DFT results

With optB88-vdW//rev-vdW-DF2, we obtain for the bond-breaking step that turns adsorbed CH3NCH2CHN(CH3)CH3 into adsorbed CH3NCH2CHN(CH2)CH3 plus hydrogen adatom on Ni/Si-terminated NiSi(111) (remark: not checked against measurements) a reaction energy (each species adsorbed separately) of -0.15 eV.
Calculations on TiOsSi (Ima2) (r2SCAN structure, axes c < a < b) with r²SCAN yield a product ρλ of resistivity and mean free path (constant mean free path, along a) of 21.7 ×10⁻¹⁶ Ω m², a product ρλ of resistivity and mean free path (constant mean free path, along b) of 61.6 ×10⁻¹⁶ Ω m², a product ρλ of resistivity and mean free path (constant mean free path, along c) of 57.5 ×10⁻¹⁶ Ω m² and a product ρλ of resistivity and mean free path (constant mean free path, from the conductivity's mean over directions) of 37.7 ×10⁻¹⁶ Ω m².
With scalar-relativistic r2SCAN, we obtain for a system of two uncharged Cr atoms in free space (lowest potential curve found, separated-atom asymptote set to zero) (remark: not checked against measurements) an interaction energy (0.5 Å apart) of 1049.1 eV, an interaction energy (0.6 Å apart) of 527.3 eV, an interaction energy (0.7 Å apart) of 275.3 eV, an interaction energy (0.8 Å apart) of 150.3 eV, an interaction energy (0.9 Å apart) of 84.56 eV and an interaction energy (1 Å apart) of 47.34 eV.
Calculations on Fd-3m Ge with [As_Ge] = 1.4×10²¹ cm⁻³ (3.12% of lattice sites) (periodic dopants in the neutral charge state, undoped r2SCAN lattice vectors, spin-orbit effects omitted, bottom of the conduction band taken at L) with HSE06 on r2SCAN geometries (remark: not checked against measurements; the sampled k-points may miss some valleys) yield a Fermi level above the conduction band edge (undoped host with as many electrons in jellium) of 0.501 eV.
With HSE06-D3//r2SCAN+rVV10, we obtain for HfF4 on clean α-MoO3(010) (molecularly adsorbed at 0.77 per nm²) (remark: not checked against measurements) an adsorption energy (negative if bound) of -0.70 eV.
With transition-state theory on ωB97M-V//PBE0-D3(BJ), we obtain for the gas-phase reaction Co(acac)2 + HF → CoF(acac) + Hacac (acac: acetylacetonato) (remark: not checked against measurements; the saddle lies below the separated products; the barrier from the reactants' complex may be much higher) a log10 of the rate per molecule in s⁻¹ under 100 Pa of the co-reactant (200 °C) of 1.3, a log10 of the rate per molecule in s⁻¹ under 100 Pa of the co-reactant (300 °C) of 2.8 and a log10 of the rate per molecule in s⁻¹ under 100 Pa of the co-reactant (400 °C) of 2.9.
With LAK + Boltzmann transport with a constant mean free path, we obtain for LaAuGe (P63mc) (r2SCAN structure) (remark: the same calculation in r2SCAN missed its lab check; the mean Hall coefficient's sign depends on the scattering that is assumed; so anisotropic that a polycrystal's value can lie far from the mean) an ordinary weak-field Hall coefficient at 295 K (negative if electron-like) (field along a) of -15.7 ×10⁻¹⁰ m³/C, an ordinary weak-field Hall coefficient at 295 K (negative if electron-like) (field along c) of -2.19 ×10⁻¹⁰ m³/C and an ordinary weak-field Hall coefficient at 295 K (negative if electron-like) (averaged over directions) of -11.2 ×10⁻¹⁰ m³/C.
With rev-vdW-DF2, we obtain for the AlCl adsorbate on Ni(111) (remark: this method missed its lab check on binding energies) a harmonic free energy of adsorption at 10 Pa (200 °C) of -1.78 eV, a harmonic free energy of adsorption at 10 Pa (300 °C) of -1.55 eV and a harmonic free energy of adsorption at 10 Pa (400 °C) of -1.32 eV.
Calculations on the aqueous cleavage of the Si-C bond of SiF3-CH3 (a cluster model of a low-k organosilicate) by HF2⁻ (2 further explicit waters, etchant at 1 mol/L, associative path) with ωB97M-V/C-PCM//B3LYP-D4 (remark: this method missed its lab check) yield a Gibbs energy of the reactant complex relative to the separated reactants (25 °C) of 30.7 kJ/mol, a Gibbs energy of the first transition state relative to the separated reactants (Si-F forms and H transfer, 25 °C) of 34.3 kJ/mol, a Gibbs energy of the first intermediate relative to the separated reactants (adduct, 25 °C) of 5.0 kJ/mol, a Gibbs energy of the second intermediate relative to the separated reactants (adduct, 25 °C) of 49.6 kJ/mol, a Gibbs energy of the third transition state relative to the separated reactants (Si-C breaks and H transfer, 25 °C) of 120.5 kJ/mol and a Gibbs energy of the product complex relative to the separated reactants (25 °C) of -118.7 kJ/mol.
With r2SCAN + a Boltzmann size-effect model, we obtain for AuCu3-type YIn3 (monocrystalline with (110) top facet, current flow along [001], zero surface specularity) (remark: not checked against measurements; its bulk resistivity comes from a calculation that missed its lab check) a thin-film resistivity at 295 K (5 nm thick) of 25.7 μΩ cm, a thin-film resistivity at 295 K (10 nm thick) of 19.6 μΩ cm and a thin-film resistivity at 295 K (20 nm thick) of 16.4 μΩ cm.
Calculations on the etch step (*O)3Si(OH) + HF(g) + NH3(g) → (*O)2SiF(OH) + *OH + NH3(g) (HF breaking the Si-O back bond, with NH3 as the proton's relay) on α-quartz SiO2(10-10) with 7.6 vicinal silanols per nm² (1.31 nm² cell) with transition-state theory on r2SCAN+rVV10 (remark: this method missed its lab check on barriers; the products lie above the transition state) yield a log10 of the rate constant of crossing the barrier in s⁻¹ (from the adsorbed state, 25 °C) of -10.8, a log10 of the rate constant of crossing the barrier in s⁻¹ (from the adsorbed state, 250 °C) of -1.0 and a log10 of the rate constant of crossing the barrier in s⁻¹ (from the adsorbed state, 600 °C) of 4.2.
Calculations on the O interstitial in YAl3N4 (Cm, no. 8) (ordered alloy) with HSE (remark: a lower state may be missing; a further charge may be stable; this method missed its lab check) yield a highest stable charge of 0.00 e and a lowest stable charge of -2 e.